First-principles data

## Ti (space group P63/mmc), Ca on Ti's site
r²SCAN results
magnetic moment of Ca: 0 μB
relaxation volume: 11.3 Å³
shortest Ca-Ti distance: 2.99 Å